Calculated properties

With DFT (PBEsol), we obtain for an IrMnTiZn(110) slab [F$\bar{4}$3m] (8.5 Å thick film) a surface formation energy of 2.1 J m⁻².
With mBEEF, we obtain for AsCu$_{2}$SbSr$_{2}$ [Imma] (remark: doubtful: it includes the strain energy of another functional's geometry) an E$_{f}$ of -0.7 eV/atom.
Calculations on a Fe$_{4}$NiPt$_{5}$(101) slab [P4/mmm] (10.6 Å thick film) with HISS (remark: doubtful: the cells may be in different spin or electronic states, so their differences needn't come from the stated change) yield a maximum local spin moment of 3.537 μB.
Calculations on an Ag$_{4}$AlCu$_{3}$(11$\bar{2}$0) slab [R3m] (4.2 Å thick film) with DFT (PBEsol) yield a N(E) within ~0.2 eV of E$_{F}$ of 0.439 states/eV per atom.
Calculations on a (0001)-oriented film of CoPd (film thickness ~8 Å, {111}-oriented with respect to the parent cubic axes) with PBEsol+SOC yield an electron work function of 5.1 eV.
With EAM (force field), we obtain for Mo$_{5}$Ti$_{2}$ [R$\bar{3}$m] a cell volume per atom of 16 A^3/atom.
With r2SCAN meta-GGA, we obtain for Ag$_{3}$PtSr$_{12}$ [R$\bar{3}$] a cell volume per atom of 46 A^3/atom.
With MEAM (force field), we obtain for Pd$_{11}$V [Cmmm] a bulk modulus B of 205 GPa.